Calculated properties

With rev-vdW-DF2, we obtain for Al(CH2CHCH2)(CH3)(ads) on CoAl(110) with Al/Co termination (remark: this method missed its lab check) a formation energy (against Al(s), CH4(g) and H2(g)) of 1.27 eV.
With r²SCAN on r²SCAN+rVV10 geometries, we obtain for a free-standing (10-10) film of 6 cation layers cut from wurtzite (P63mc) AlN (2×1 cell, with 3 HF taken up on each face per 31 Å² cell) (remark: not checked against measurements; some molecules are loosely bound and turn easily; sensitive to the arrangement of H) a magnitude of the difference between its faces' vacuum levels of 0.00 eV.
Calculations on the gas-phase dissociative electron attachment e⁻ + MoCl3(OiPr) → MoCl3 + OiPr⁻ with PBE0-D3(BJ)//ωB97X-D3(BJ) (remark: not checked against measurements) yield a thermochemical threshold energy at 0 K of 1.71 eV.
With transition-state theory on optB88-vdW//r²SCAN+rVV10, we obtain for the reaction [C11H19O2]* + MoCl5 → Cl* + [C11H19O2]MoCl4 at a full inhibitor layer of 2,2,6,6-tetramethyl-3,5-heptanedione (enol) (bound by Hthd + NH2* → C11H19O2* + NH3; 1.7 per nm²) on non-crystalline Si3N4 with 4.3 surface NH2 and 4.3 surface NH per square nanometer (1.16 nm² slab cell, gas phase at 10 Pa) (remark: not checked against measurements; a structure isn't fully relaxed; from a constrained structure, not a true saddle; its edge-sharing tetrahedra may be unusually reactive; its electronic state is in doubt; one patch of a glass that a learned potential made; the slab has a lower form; with estimated vibrations) a log10 of the rate constant of the reaction from the adsorbed state in s⁻¹ (400 °C) of -28.8.
With PBEsol ΔSCF on r²SCAN+rVV10 geometries, we obtain for an F atom (in a molecule with no bond to the surface; bonded to Cl) of intact adsorbed ClF3 on amorphous SiO2 surface at a coverage of 4.1 OH per nm² (at a coverage of 0.69/nm²) (remark: its lab check passed, but had no case like this; one small patch, and a learned potential made the glass; the surface is metastable, as it has a lower form; less sure, as electrons probably drifted into a level that the hole pulls down) a core-level F 1s binding energy (from the vacuum level of the adsorbate-free surface, calibrated to one measured line) of 692.94 eV.
Calculations on the gas-phase dipolar dissociation e⁻ + WOCl4(C2H4) → WOCl4⁻ + C2H4⁺ + e⁻ with B2GP-PLYP-D3(BJ)//ωB97X-D3(BJ) (remark: not checked against measurements) yield a thermochemical threshold energy at 0 K of 7.10 eV.
With harmonic transition-state theory on rev-vdW-DF2, we obtain for the reaction PhEt* + O* → cyclo[C(CHCH3)CHCHCHCHCH]* + OH* on Mo(110) (PhEt: ethylbenzene) (remark: this method missed its lab check on barriers) a log10 of the forward rate constant in s⁻¹ (200 °C, per site at unit coverages) of 0.4, a log10 of the forward rate constant in s⁻¹ (300 °C, per site at unit coverages) of 2.4, a log10 of the forward rate constant in s⁻¹ (400 °C, per site at unit coverages) of 3.9 and a log10 of the backward rate constant in s⁻¹ (300 °C, per site at unit coverages) of 6.5.
Calculations on the fcc Cu(111)/N (7.5 atoms/nm²)/fcc Cu(111) interface (layers listed bottom-up, with close-packed rows aligned and the two leads in twin orientation) with PBEsol + Landauer transport (remark: the same calculation in r2SCAN missed its lab check on sharp joins of pure metals; an idealized interface; a lower structure may exist) yield a specific resistance of 1.42 fΩ m², a mean electron reflection probability of 61.2 % and a Landauer conductance per area of 0.4324 ×10¹⁵ S/m².
With harmonic transition-state theory on RPBE//rev-vdW-DF2, we obtain for the reaction Ru(cymene)(chd)* → Ru(cyclo[C(C(CH3)2)CHCHC(CH3)CHCH])(chd)* + H* on Ru(0001) precovered with 3.8 NH per nm² (1.59 nm² cell, chd: 1,3-cyclohexadiene, cymene: p-cymene) (remark: the barrier may be too high, as the path starts above the reactants' lowest state; any barrier to entering the layer is left out; may be too fast, as any rise to the separated fragments isn't counted) a log10 of the reaction probability per collision from the gas (300 °C, if the layer doesn't block it) of -26.3.
Calculations on an O atom (bonded to 2 In and 2 Zn; 3.18 Å from the defect) at an O vacancy holding one H (charge -1; as H on metal; the missing O was bonded to 3 In and 1 Zn; nearest metals Zn at 1.7 Å, In at 2.1 Å, In at 2.4 Å, In at 2.5 Å and In at 3.5 Å) in a-InGaZnO (In:Ga:Zn = 3:1:2) with DFT (r2SCAN) (remark: such values missed their lab check; a learned potential made the glass; it may ionize in a larger cell; metals trap two of the electrons, and in HSE06 such forms are almost never as stable as charge +1; the sign means little, as η is near 1) yield a quadrupole coupling C_Q of ¹⁷O of 1.56 MHz and a field-gradient asymmetry η of 0.96.
With HSE06 on r²SCAN geometries, we obtain for an In atom (neighbours O at 2.12, 2.16, 2.17 and 2.26 Å; nearest metal In at 3.16 Å; 1.87 Å from the defect) with the most spin in its sphere at an O vacancy (charge +1; the missing O was bonded to 2 In and 1 Ga; nearest metals In at 1.9 Å, Ga at 2.2 Å, In at 2.2 Å, Zn at 3.8 Å and In at 3.9 Å) in a-InGaZnO (In:Ga:Zn = 2:1:1) (remark: not checked against measurements; a learned potential made the glass; this method's Ga and In couplings were 30 to 70% too small in two measured radicals; the isotropic part lacks core polarization; this form is never the stable one in HSE06) an isotropic ¹¹⁵In hyperfine coupling of 3753 MHz, a principal ¹¹⁵In hyperfine value (smallest in size) of 3646 MHz, a principal ¹¹⁵In hyperfine value (middle in size) of 3652 MHz and a principal ¹¹⁵In hyperfine value (largest in size) of 3960 MHz.
Calculations on an isolated pair of neutral As and Nb atoms (lowest electronic state found, classical scattering by the repulsive part of the potential, by centre-of-mass energy) with scalar-relativistic ωB97M-V (remark: not checked against measurements) yield a momentum-transfer cross section (at 100 eV) of 4.51 Å², a momentum-transfer cross section (at 300 eV) of 2.78 Å², a momentum-transfer cross section (at 1000 eV) of 1.48 Å² and a momentum-transfer cross section (at 3000 eV) of 0.797 Å².
With rev-vdW-DF2, we obtain for the band of the Ge-Si stretch of Si bonded to three Cl and Ge (mixed with the skeletal bend at Si bonded to three Cl and Ge; symmetric Si-Cl stretch of Cl bonded to Si; one mode per cell) at the reacting site after the step SiCl2(g) + Cl* → SiCl3* (at a surface Ge atom next to Si) on Cl:Si(001)-2×1 (slab model with a cell area of 2.4 nm²) (remark: the product may have lower forms) a mean length of the stretching bonds of 2.403 Å.
Calculations on an In atom (with a share of the trapped electrons; neighbours O at 2.09, 2.27, 2.28 and 2.39 Å; nearest metal Zn at 2.77 Å; 1.59 Å from the defect) at an O vacancy (charge 0; the missing O was bonded to 1 In, 1 Ga and 2 Zn; nearest metals In at 1.6 Å, Zn at 1.8 Å, Ga at 2.3 Å, Zn at 2.8 Å and Ga at 3.4 Å) in amorphous InGaZnO4 cooled from the melt at 270 K/ps with HSE06 on r²SCAN geometries (remark: such values missed their lab check, which had only other elements; a learned potential made the glass) yield a quadrupole coupling C_Q of ¹¹⁵In of -262 MHz and a field-gradient asymmetry η of 0.74.
Calculations on an In atom (neighbours O at 2.05, 2.14, 2.16, 2.19, 2.22 and 2.24 Å; nearest metal Ga at 2.91 Å; 3.42 Å from the defect) at an O vacancy (charge +2; the missing O was bonded to 1 In and 2 Ga; nearest metals Ga at 1.8 Å, In at 2.3 Å, Ga at 2.7 Å, Ga at 2.8 Å and In at 3.2 Å) in amorphous ternary oxide containing indium and gallium in a mole ratio of 1 to 1 with LAK ΔSCF on r²SCAN geometries (remark: not checked against measurements; a learned potential made the glass; includes a lasting rearrangement of the glass; without the cell's charged background, about 0.2 eV higher per unit of positive charge) yield a core-level In 3d binding-energy shift (relative to its element's mean in the defect-free film) of -0.66 eV.
Calculations on the gas-phase dissociative electron attachment e⁻ + GeCl4(NHMe2) → GeCl3(NHMe2)⁻ (as loosely held pieces) + Cl with B2GP-PLYP-D3(BJ)//ωB97X-D3(BJ) (remark: not checked against measurements) yield a thermochemical threshold energy at 0 K of -0.06 eV.